Task: estimate the r²SCAN result for a pair made of a vacancy on the Al sublattice and O on the As site (V(Al)–O(As)) in cubic AlAs (charge state -2) (remark: such values missed their lab check, which had only other elements; one k-point can split like atoms by about 0.3 eV).
Answer: ΔEB(Al 2p) relative to the perfect crystal (initial state, mean of 3 atoms 2.6 Å from the defect centre) 0.33 eV and ΔEB(Al 2p) relative to the perfect crystal (initial state, mean of 5 atoms 4.2 Å from the defect centre) -0.81 eV

Q: What does r²SCAN give for an O atom (bonded to 2 In and 1 Ga; 3.31 Å from the defect) at an O vacancy with one H 3.2 Å away (charge -1; as H on metal; the missing O was bonded to 4 In; the metals nearest to the vacant site are In at 1.8 Å, In at 1.8 Å, In at 2.4 Å, In at 3.8 Å and In at 3.8 Å) in amorphous In-Ga-O with In:Ga = 3:1 (remark: not checked against measurements; a learned potential made the glass; metals trap two of the electrons, and in HSE06 such forms are almost never as stable as charge +1; without the cell's charged background, about 0.2 eV higher per unit of positive charge; with the core hole its sign may differ)?
A: The O 1s binding energy shift in the initial-state approximation, relative to the O mean in the pristine film is -0.33 eV and the change in the atom's initial-state O 1s binding energy on introducing the defect is -0.02 eV.